Relaxed structures from a DFT study of these cases:
- an O vacancy with added H near the interface of SiO2 on Si(001)
- an O vacancy near the interface of SiO2 on Si(001)

They can include metastable forms and reference structures, such as a clean host or a free molecule. Learned potentials proposed many of the starting structures, and made any amorphous part.

A periodic cell (H6O85Si166, charge +2), relaxed in HSE06:
257
Lattice="12.1738 0 0 0 12.1738 0 -0.3008 0.1299 29.8115" pbc="T T T"
O 0.982 8.33 0.031
O 5.999 6.071 0.136
Si 9.38 11.266 0.114
O 3.83 1.37 0.25
Si 2.474 8.958 0.421
O 10.444 10.122 0.505
Si 2.275 0.93 0.558
Si 11.737 7.686 0.645
Si 7.142 10.565 0.648
Si 5.307 1.908 0.723
Si 4.51 5.554 0.656
Si 7.485 6.621 0.689
Si 11.925 3.908 0.768
Si 9.579 3.298 0.919
O 9.873 0.336 1.003
Si 2.336 10.984 1.7
Si 3.537 7.341 1.835
Si 6.132 0.067 1.948
Si 10.925 9.439 1.935
Si 1.133 2.431 1.977
Si 12.118 5.875 2
Si 7.226 8.589 1.95
Si 4.839 3.731 2.084
Si 8.436 4.973 2.062
Si 9.673 1.399 2.228
Si 0.536 10.405 3.182
Si 4.191 11.546 3.161
Si 2.941 3.131 3.334
Si 1.788 6.632 3.27
Si 5.346 8.001 3.251
Si 9.062 9.083 3.344
Si 7.825 0.676 3.449
Si 6.663 4.274 3.423
Si 10.274 5.547 3.407
Si 11.6 1.764 3.46
Si 3.567 1.206 4.572
Si 6.012 6.169 4.649
Si 1.147 8.535 4.554
Si 4.768 9.789 4.641
Si 10.902 3.662 4.701
Si 2.384 4.907 4.735
Si 8.463 10.948 4.679
Si -0.03 12.094 4.737
Si 7.226 2.47 4.799
Si 9.675 7.334 4.774
Si 1.804 0.588 6.026
Si 5.354 1.815 6.027
Si 4.225 5.515 6.046
Si 11.548 7.95 6.029
Si 2.949 9.135 5.986
Si 6.615 10.35 6.013
Si 9.092 3.053 6.082
Si 0.545 4.282 6.058
Si 7.822 6.717 6.064
Si 10.282 11.534 6.056
Si 9.689 1.206 7.399
Si 1.171 2.428 7.379
Si 4.802 3.659 7.38
Si 8.457 4.881 7.412
Si -0.055 6.109 7.398
Si 3.584 7.331 7.389
Si 7.227 8.541 7.408
Si 10.903 9.732 7.423
Si 2.38 10.945 7.391
Si 6.005 12.171 7.38
Si 7.843 0.604 8.729
Si 11.515 1.826 8.743
Si 2.993 3.049 8.743
Si 6.632 4.242 8.749
Si 10.291 5.492 8.757
Si 1.77 6.689 8.755
Si 5.413 7.918 8.762
Si 9.068 9.112 8.769
Si 0.553 10.367 8.762
Si 4.198 11.545 8.756
Si 3.607 1.221 10.101
Si 7.25 2.42 10.103
Si 10.908 3.652 10.107
Si 2.389 4.856 10.115
Si 6.025 6.069 10.106
Si 9.657 7.277 10.14
Si 1.143 8.517 10.091
Si 4.815 9.736 10.123
Si 8.461 10.962 10.092
Si -0.057 12.198 10.119
Si 2.972 9.094 11.435
Si 1.773 0.643 11.463
Si 5.44 1.799 11.472
Si 9.069 3.046 11.459
Si 0.576 4.222 11.474
Si 4.214 5.464 11.476
Si 7.833 6.647 11.507
Si 11.501 7.896 11.46
Si 6.654 10.348 11.463
Si 10.276 11.586 11.457
Si 2.377 10.949 12.726
Si 9.672 1.241 12.829
Si 4.834 3.627 12.822
Si -0.016 6.056 12.792
Si 3.594 7.295 12.824
Si 7.225 8.511 12.807
Si 10.844 9.735 12.777
Si 6.098 12.171 12.849
Si 1.174 2.422 12.912
Si 8.433 4.803 12.887
Si 0.554 10.316 14.045
Si 10.346 5.439 14.12
Si 4.206 11.495 14.075
Si 11.47 1.806 14.245
Si 3.052 3.032 14.24
Si 1.792 6.639 14.187
Si 5.399 7.951 14.175
Si 9.028 9.139 14.16
Si 7.91 0.653 14.271
Si 6.579 4.195 14.281
Si 9.738 7.28 15.404
Si 1.198 8.536 15.42
Si 3.723 1.132 15.494
Si 5.98 6.133 15.506
Si 11.973 12.029 15.5
Si 10.81 3.654 15.605
Si 2.488 4.877 15.632
Si 4.823 9.783 15.557
Si 8.475 10.954 15.593
Si 7.116 2.354 15.757
Si 1.909 12.186 16.366
Si 7.948 6.568 16.677
Si 11.512 8.059 16.706
Si 0.698 3.829 16.753
Si 2.877 9.381 16.814
Si 6.46 10.915 16.838
Si 8.807 3.519 16.921
Si 4.293 5.574 17.042
Si 10.428 10.972 16.964
Si 5.497 1.054 17.055
O 8.274 5.045 17.194
O 2.326 10.901 17.266
O 10.967 9.461 17.39
O 1.077 2.331 17.463
H 4.77 4.362 17.771
O -0.049 6.924 17.762
O 7.864 7.656 17.888
O 3.087 8.478 18.167
O 6.83 10.15 18.247
H 10.286 11.747 18.218
O 9.158 3.057 18.453
O 0.804 4.413 18.485
Si 4.125 7.318 18.67
Si 7.029 8.653 18.844
O 10.482 5.317 18.889
Si -0.176 5.812 18.908
Si 1.454 2.774 18.997
O 5.549 8.021 18.961
Si 4.405 1.509 19.207
O 3.028 2.507 19.188
Si 9.551 4.168 19.575
O 3.954 12.23 19.777
O 3.655 6.743 20.131
O 0.568 2.214 20.194
O 5.484 2.193 20.192
O 7.849 8.783 20.22
O 8.306 4.84 20.301
O 0.428 6.278 20.272
O 10.518 3.475 20.624
O 6.002 5.805 20.844
H 1.98 11.025 20.765
O 7.896 1.418 21.024
O 10.527 0.905 21.067
H 2.371 7.967 21.098
O 8.717 11.134 21.091
Si 3.313 11.509 21.123
Si 11.398 2.263 21.162
Si 4.634 6.434 21.422
Si 6.481 2.052 21.476
Si 7.233 4.998 21.496
Si 8.109 9.701 21.536
Si 9.051 0.441 21.615
Si 0.508 6.986 21.734
O 1.653 8.114 21.719
O 4.213 10.286 21.677
O 6.755 3.546 22.017
O 11.277 7.678 22.063
O 4.935 7.825 22.159
O 3.237 0.479 22.257
O 6.692 9.853 22.272
O 3.935 5.326 22.353
O 9.168 9.061 22.545
O 5.787 1.129 22.612
Si 5.189 9.366 22.58
O 11.77 2.673 22.669
O 0.779 5.74 22.709
O 7.78 5.843 22.752
O 9.023 0.55 23.223
Si 4.284 1.218 23.243
O 3.892 2.775 23.179
O 9.975 4.601 23.207
Si 10.359 8.258 23.256
Si 3.852 4.312 23.619
Si 10.99 3.518 23.839
Si 8.94 5.655 23.871
O 9.705 7.05 24.111
Si 1.053 5.332 24.242
O 11.271 9.151 24.249
O 4.973 9.498 24.181
O 2.44 4.545 24.339
O 11.292 0.267 24.46
Si 9.829 0.933 24.571
O 4.219 0.516 24.698
O 10.07 2.523 24.699
O -0.096 4.299 24.732
O 5.037 4.594 24.678
O 1.682 12.038 24.974
O 1.086 6.679 25.098
O 4.801 7.117 25.134
O 8.366 5.109 25.263
Si 5.423 8.574 25.448
O 7.045 8.557 25.603
Si 0.207 12.194 25.621
Si 3.065 0.145 25.782
O 9.041 0.443 25.864
Si 4.941 5.689 25.873
Si 11.166 9.405 25.86
O 9.573 9.451 26.104
O -0.263 10.785 26.299
Si 1.104 7.411 26.537
O 2.248 8.552 26.524
O 0.305 1.346 26.587
Si 8.062 9.293 26.637
O 2.896 1.435 26.746
O 6.285 5.798 26.744
O 11.854 8.18 26.68
O 3.28 11.044 26.74
Si 7.74 5.101 26.751
O 3.673 5.309 26.776
O 7.452 10.779 26.846
O 4.801 9.038 26.869
O 7.428 3.595 27.215
Si 8.288 12.118 27.189
Si 3.307 9.519 27.269
Si 1.548 1.967 27.477
O 1.75 3.589 27.621
O 1.393 6.245 27.64
O 8.738 5.901 27.746
O 7.304 1.075 27.757
Si 2.487 5.039 27.832
O 8.166 8.479 28.025
Si 7.295 2.543 28.425
O 9.337 11.744 28.359
Si 8.747 7.165 28.792
O 1.28 1.253 28.906
O 3.017 9.41 28.858
H -0.147 4.263 29.171
H 6.04 10.474 29.228
O 5.91 2.594 29.275
O 3.188 5.163 29.286
O 10.27 7.434 29.338
O 8.57 2.843 29.362

A periodic cell (H6O85Si166, charge +2), relaxed in HSE06:
257
Lattice="12.1738 0 0 0 12.1738 0 -0.3008 0.1299 29.8115" pbc="T T T"
O 0.984 8.339 0.046
O 5.982 6.112 0.112
O 3.821 1.392 0.242
Si 9.38 11.257 0.162
Si 2.474 8.965 0.451
O 10.433 10.103 0.546
Si 2.274 0.928 0.575
Si 4.498 5.57 0.638
Si 5.311 1.919 0.696
Si 7.47 6.665 0.673
Si 11.75 7.686 0.681
Si 7.133 10.587 0.673
Si 11.913 3.927 0.775
Si 9.563 3.304 0.913
O 9.882 0.333 1.037
Si 2.331 10.997 1.729
Si 3.528 7.347 1.852
Si 6.119 0.097 1.958
Si 1.126 2.45 1.977
Si 8.423 5.003 2.041
Si 12.113 5.881 2.035
Si 7.21 8.612 1.969
Si 10.923 9.437 1.978
Si 4.843 3.75 2.062
Si 9.664 1.419 2.242
Si 0.523 10.439 3.211
Si 4.18 11.584 3.183
Si 2.936 3.168 3.326
Si 1.776 6.663 3.299
Si 5.328 8.031 3.27
Si 6.65 4.317 3.418
Si 10.244 5.582 3.416
Si 9.043 9.112 3.373
Si 7.808 0.715 3.464
Si 11.585 1.808 3.475
Si 3.549 1.253 4.586
Si 1.131 8.573 4.582
Si 10.873 3.705 4.718
Si 5.992 6.202 4.666
Si 4.753 9.828 4.661
Si 8.439 10.989 4.702
Si 7.203 2.517 4.807
Si 2.374 4.936 4.75
Si 9.648 7.364 4.8
Si 12.12 12.139 4.759
Si 1.779 0.648 6.044
Si 5.33 1.873 6.045
Si 2.93 9.19 6.009
Si 6.59 10.402 6.044
Si 9.057 3.108 6.104
Si 0.519 4.337 6.068
Si 4.202 5.561 6.07
Si 7.791 6.766 6.092
Si 11.519 8.003 6.051
Si 10.251 11.593 6.081
Si 5.977 0.06 7.407
Si 9.65 1.268 7.431
Si 1.133 2.491 7.396
Si 4.769 3.71 7.413
Si 8.416 4.935 7.443
Si 12.096 6.167 7.417
Si 3.564 7.388 7.41
Si 7.193 8.594 7.441
Si 10.869 9.792 7.447
Si 2.353 11.007 7.41
Si 7.801 0.685 8.774
Si 11.478 1.901 8.767
Si 2.945 3.116 8.77
Si 6.585 4.315 8.793
Si 10.257 5.564 8.771
Si 1.744 6.765 8.774
Si 5.376 7.984 8.805
Si 9.029 9.19 8.8
Si 0.519 10.442 8.78
Si 4.164 11.617 8.781
Si -0.097 0.101 10.142
Si 3.545 1.287 10.129
Si 10.875 3.737 10.128
Si 2.36 4.939 10.139
Si 1.111 8.595 10.109
Si 8.415 11.042 10.134
Si 7.202 2.509 10.16
Si 5.969 6.137 10.167
Si 9.617 7.348 10.157
Si 4.776 9.814 10.157
Si 1.721 0.702 11.508
Si 5.357 1.896 11.503
Si 9.042 3.157 11.495
Si 0.544 4.326 11.489
Si 7.794 6.735 11.537
Si 11.458 7.988 11.465
Si 2.924 9.191 11.467
Si 6.598 10.451 11.51
Si 10.24 11.675 11.486
Si 4.146 5.546 11.557
Si 9.639 1.348 12.849
Si -0.053 6.165 12.808
Si 7.173 8.597 12.833
Si 10.806 9.813 12.794
Si 2.295 11.004 12.801
Si 5.982 0.107 12.882
Si 1.156 2.536 12.911
Si 4.772 3.703 12.911
Si 8.416 4.919 12.945
Si 3.514 7.407 12.881
Si 0.459 10.366 14.129
Si 4.101 11.613 14.147
Si 7.817 0.812 14.229
Si 11.483 1.913 14.225
Si 10.336 5.611 14.181
Si 5.345 8.039 14.2
Si 8.979 9.256 14.163
Si 2.979 3.071 14.345
Si 6.564 4.274 14.328
Si 1.684 6.799 14.262
Si 5.942 6.212 15.515
Si 9.704 7.458 15.495
Si 8.352 11.115 15.487
Si -0.143 12.177 15.472
Si 10.831 3.774 15.595
Si 1.016 8.607 15.632
Si 4.722 9.848 15.568
Si 3.552 1.154 15.654
Si 2.483 5.053 15.654
Si 7.143 2.467 15.827
Si 7.9 6.665 16.667
Si 1.745 0.151 16.833
Si 0.689 4.11 16.752
Si 6.383 11.007 16.768
Si 10.251 11.455 16.799
Si 2.804 9.422 16.877
Si 5.5 1.11 17.013
Si 8.884 3.671 16.97
Si 11.228 8.484 16.997
Si 4.295 5.638 17.075
O 8.315 5.182 17.234
O 10.709 9.977 17.36
O 2.285 10.884 17.393
H 4.722 4.384 17.759
O 7.785 7.751 17.877
H 10.02 0.167 17.97
O 1.212 0.874 18.198
O 1.016 3.45 18.184
O 3.028 8.478 18.215
O 6.764 10.255 18.187
O 9.443 3.317 18.467
O 11.378 7.9 18.556
Si 4.096 7.352 18.709
Si 6.946 8.772 18.79
O 5.492 8.117 19.003
Si 1.572 2.165 19.068
Si 4.572 1.368 19.213
O 3.177 2.255 19.237
O 10.311 5.747 19.501
Si 9.681 4.25 19.766
Si 11.37 6.886 19.759
O 4.248 12.052 19.813
O 0.712 6.425 20.114
O 7.797 8.927 20.144
O 5.609 2.114 20.202
O 3.684 6.722 20.161
O 0.783 2.072 20.467
O 8.301 4.54 20.493
O 10.8 3.515 20.616
H 2.162 10.905 20.667
O 6.009 5.682 20.831
O 7.991 1.494 21.096
Si 3.488 11.376 21.092
O 10.587 0.944 21.154
Si 11.552 2.248 21.248
O 8.731 11.195 21.201
Si 4.658 6.355 21.418
Si 6.521 1.992 21.531
O 11.35 7.537 21.521
H 2.172 8.723 21.456
Si 8.115 9.739 21.49
Si 7.173 4.865 21.579
Si 9.116 0.504 21.696
Si 0.823 6.919 21.658
O 4.281 10.096 21.688
O 1.832 8.069 22.07
O 6.634 3.469 22.177
O 5.07 7.687 22.218
O 3.334 0.308 22.254
O 3.926 5.249 22.34
O 9.286 8.94 22.253
O 6.785 9.762 22.382
O 5.858 0.985 22.616
Si 5.274 9.233 22.629
O 0.785 5.72 22.675
O 11.829 2.649 22.787
O 7.717 5.767 22.804
Si 10.437 8.12 22.937
O 3.954 2.65 23.129
Si 4.352 1.095 23.232
O 9.875 4.389 23.2
O 9.055 0.627 23.303
Si 3.865 4.185 23.567
Si 8.948 5.554 23.823
O 9.886 6.875 23.762
Si 11.007 3.48 23.91
O 11.401 8.943 23.933
O 2.403 4.339 24.229
Si 1.116 5.274 24.211
O 4.992 9.401 24.213
O 11.359 0.234 24.394
Si 9.92 0.924 24.632
O 4.286 0.445 24.711
O -0.147 4.42 24.737
O 5.014 4.506 24.654
O 10.197 2.494 24.877
O 1.762 11.959 24.926
O 1.357 6.625 25.016
O 4.79 7.031 25.176
O 8.475 5.207 25.306
Si 5.434 8.479 25.485
Si 0.272 12.081 25.537
O 7.059 8.454 25.592
Si 11.219 9.236 25.575
O 9.614 9.289 25.77
Si 3.118 12.253 25.777
O 9.189 0.38 25.927
Si 4.938 5.581 25.866
O -0.214 10.601 26.048
O 11.871 8.014 26.422
Si 1.173 7.329 26.463
Si 8.165 9.216 26.508
O 0.347 1.177 26.579
O 2.254 8.515 26.577
O 2.92 1.366 26.739
O 6.291 5.683 26.725
O 3.321 10.983 26.743
Si 7.777 5.057 26.766
O 3.667 5.175 26.753
O 7.587 10.707 26.751
O 4.823 8.962 26.904
O 7.507 3.521 27.16
Si 8.355 12.057 27.198
Si 3.335 9.472 27.305
Si 1.56 1.865 27.475
O 1.74 3.496 27.62
O 1.381 6.152 27.567
O 7.343 1.012 27.73
Si 2.477 4.953 27.819
O 8.725 5.839 27.817
O 8.36 8.457 27.91
Si 7.32 2.489 28.393
O 9.357 11.691 28.403
Si 8.784 7.16 28.793
O 1.282 1.181 28.911
O 3.037 9.402 28.891
O 5.916 2.552 29.217
H -0.154 4.31 29.182
H 6.066 10.497 29.229
O 3.174 5.16 29.266
O 8.565 2.815 29.361
O 10.299 7.404 29.366

A periodic cell (H6O85Si166, charge +1, net moment 1 μB), relaxed in HSE06:
257
Lattice="12.1738 0 0 0 12.1738 0 -0.3008 0.1299 29.8115" pbc="T T T"
O 0.983 8.337 0.043
O 5.983 6.108 0.111
O 3.823 1.389 0.239
Si 9.38 11.255 0.163
Si 2.474 8.962 0.449
O 10.436 10.105 0.547
Si 2.276 0.926 0.575
Si 4.498 5.567 0.637
Si 5.312 1.918 0.698
Si 7.47 6.662 0.674
Si 11.748 7.685 0.68
Si 7.134 10.585 0.675
Si 11.915 3.925 0.776
Si 9.565 3.304 0.916
O 9.879 0.335 1.032
Si 2.333 10.994 1.728
Si 3.528 7.344 1.851
Si 6.12 0.096 1.959
Si 1.127 2.447 1.977
Si 8.423 5.002 2.043
Si 12.113 5.88 2.033
Si 7.211 8.609 1.971
Si 10.925 9.436 1.98
Si 4.843 3.748 2.063
Si 9.665 1.418 2.244
Si 0.525 10.435 3.212
Si 4.181 11.581 3.185
Si 2.937 3.165 3.328
Si 1.777 6.661 3.298
Si 5.328 8.027 3.271
Si 6.65 4.314 3.42
Si 10.246 5.58 3.417
Si 9.044 9.11 3.375
Si 7.809 0.713 3.465
Si 11.586 1.805 3.475
Si 3.55 1.25 4.589
Si 1.133 8.57 4.584
Si 10.875 3.702 4.719
Si 5.993 6.199 4.668
Si 4.754 9.824 4.663
Si 8.441 10.987 4.704
Si 7.205 2.514 4.809
Si 2.375 4.934 4.751
Si 9.65 7.362 4.801
Si 12.123 12.137 4.759
Si 1.78 0.645 6.047
Si 5.331 1.871 6.048
Si 2.932 9.187 6.012
Si 6.591 10.4 6.046
Si 9.059 3.105 6.106
Si 0.52 4.335 6.071
Si 4.203 5.558 6.072
Si 7.793 6.763 6.093
Si 11.522 8 6.054
Si 10.255 11.591 6.083
Si 5.978 0.058 7.41
Si 9.656 1.265 7.432
Si 1.136 2.489 7.4
Si 4.77 3.708 7.417
Si 8.419 4.933 7.446
Si 12.097 6.164 7.42
Si 3.565 7.385 7.414
Si 7.196 8.591 7.442
Si 10.873 9.79 7.45
Si 2.355 11.004 7.413
Si 7.806 0.682 8.772
Si 11.481 1.901 8.773
Si 2.946 3.115 8.775
Si 6.588 4.312 8.794
Si 10.259 5.561 8.776
Si 1.745 6.761 8.779
Si 5.379 7.98 8.806
Si 9.031 9.185 8.801
Si 0.522 10.439 8.786
Si 4.164 11.616 8.785
Si -0.093 0.099 10.147
Si 3.546 1.285 10.134
Si 10.881 3.737 10.137
Si 2.36 4.937 10.148
Si 1.112 8.591 10.115
Si 8.419 11.038 10.131
Si 7.209 2.504 10.156
Si 5.971 6.135 10.169
Si 9.62 7.345 10.161
Si 4.776 9.811 10.158
Si 1.719 0.711 11.52
Si 5.365 1.899 11.498
Si 9.043 3.154 11.497
Si 0.547 4.325 11.505
Si 7.798 6.728 11.541
Si 11.461 7.979 11.474
Si 2.928 9.185 11.472
Si 6.602 10.448 11.507
Si 10.239 11.674 11.485
Si 4.152 5.541 11.56
Si 9.653 1.347 12.849
Si -0.05 6.165 12.829
Si 7.175 8.596 12.832
Si 10.81 9.812 12.792
Si 2.296 11.003 12.799
Si 5.986 0.107 12.875
Si 1.157 2.537 12.934
Si 4.769 3.693 12.909
Si 3.51 7.399 12.887
Si 8.426 4.916 12.951
Si 0.462 10.367 14.131
Si 4.105 11.619 14.141
Si 7.82 0.816 14.219
Si 11.464 1.942 14.243
Si 10.344 5.579 14.203
Si 5.346 8.037 14.198
Si 8.983 9.252 14.161
Si 6.563 4.273 14.319
Si 1.701 6.773 14.285
Si 2.987 3.105 14.355
Si 5.938 6.208 15.514
Si 9.709 7.447 15.483
Si 8.355 11.117 15.478
Si -0.141 12.19 15.454
Si 3.555 1.169 15.633
Si 10.903 3.784 15.643
Si 1.024 8.602 15.627
Si 4.721 9.853 15.563
Si 2.412 5.005 15.691
Si 7.155 2.472 15.821
Si 7.902 6.661 16.658
Si 1.744 0.185 16.814
Si 6.385 11.011 16.759
Si 10.261 11.453 16.783
Si 8.915 3.681 16.938
Si 2.797 9.447 16.878
Si 5.5 1.116 16.999
Si 0.568 4.452 17.009
Si 4.258 5.649 17.043
Si 11.232 8.477 16.976
O 8.318 5.182 17.231
O 10.71 9.97 17.339
O 2.279 10.914 17.384
H 4.718 4.427 17.766
O 7.787 7.751 17.868
H 10.026 0.158 17.959
O 1.209 0.934 18.159
O 3.033 8.512 18.223
O 6.767 10.256 18.18
O 1.016 3.536 18.306
O 9.425 3.307 18.456
O 11.364 7.911 18.549
Si 4.092 7.359 18.684
Si 6.945 8.769 18.777
O 5.493 8.117 18.998
Si 1.564 2.211 19.061
Si 4.567 1.371 19.2
O 3.178 2.25 19.251
O 10.302 5.732 19.515
Si 11.386 6.852 19.703
Si 9.678 4.226 19.754
O 4.259 12.05 19.809
O 0.717 6.431 20.115
O 3.686 6.726 20.145
O 7.792 8.922 20.138
O 5.613 2.107 20.196
O 0.791 2.023 20.476
O 8.305 4.52 20.499
O 10.794 3.485 20.606
H 2.163 10.906 20.654
O 6.015 5.684 20.825
O 7.994 1.495 21.104
Si 3.489 11.375 21.077
O 10.587 0.922 21.167
Si 11.56 2.225 21.237
O 8.718 11.19 21.202
Si 4.657 6.353 21.397
H 2.178 8.709 21.443
Si 6.518 1.99 21.523
O 11.352 7.538 21.54
Si 8.111 9.729 21.484
Si 7.174 4.859 21.572
Si 9.112 0.495 21.697
Si 0.805 6.929 21.658
O 4.278 10.092 21.681
O 1.832 8.068 22.068
O 6.623 3.467 22.174
O 5.062 7.679 22.216
O 3.334 0.297 22.252
O 3.93 5.242 22.323
O 9.282 8.939 22.257
O 6.782 9.749 22.381
O 5.858 0.985 22.615
Si 5.269 9.226 22.617
O 0.787 5.721 22.67
O 11.828 2.639 22.779
O 7.716 5.76 22.802
Si 10.44 8.115 22.928
O 3.948 2.644 23.129
Si 4.35 1.09 23.224
O 9.882 4.393 23.195
O 9.047 0.612 23.308
Si 3.867 4.184 23.551
Si 8.95 5.554 23.817
O 9.878 6.88 23.769
Si 11.011 3.475 23.896
O 11.393 8.943 23.938
O 2.41 4.345 24.223
Si 1.116 5.271 24.2
O 4.986 9.396 24.205
O 11.355 0.23 24.397
Si 9.916 0.923 24.628
O 5.015 4.505 24.643
O 4.284 0.443 24.708
O -0.141 4.409 24.73
O 10.195 2.493 24.867
O 1.758 11.957 24.925
O 1.35 6.62 25.014
O 4.787 7.029 25.175
O 8.476 5.199 25.302
Si 5.429 8.479 25.477
Si 0.268 12.077 25.537
O 7.055 8.455 25.591
Si 11.216 9.233 25.575
O 9.612 9.291 25.782
Si 3.116 12.251 25.771
O 9.19 0.386 25.932
Si 4.937 5.576 25.857
O -0.216 10.598 26.052
O 11.87 8.013 26.425
Si 1.17 7.325 26.459
Si 8.16 9.217 26.509
O 0.345 1.173 26.581
O 2.252 8.512 26.573
O 2.919 1.364 26.736
O 3.67 5.168 26.749
O 6.291 5.678 26.716
O 3.317 10.983 26.74
Si 7.778 5.055 26.758
O 7.584 10.709 26.75
O 4.82 8.963 26.897
O 7.509 3.52 27.161
Si 8.356 12.057 27.198
Si 3.332 9.47 27.3
Si 1.56 1.862 27.473
O 1.741 3.493 27.619
O 1.384 6.15 27.565
O 7.344 1.011 27.733
Si 2.479 4.95 27.815
O 8.722 5.841 27.812
O 8.349 8.458 27.913
Si 7.322 2.49 28.395
O 9.356 11.687 28.403
Si 8.78 7.159 28.792
O 1.284 1.178 28.91
O 3.035 9.398 28.886
O 5.917 2.553 29.218
H -0.155 4.307 29.182
H 6.068 10.496 29.229
O 3.177 5.157 29.262
O 8.567 2.816 29.362
O 10.296 7.406 29.363
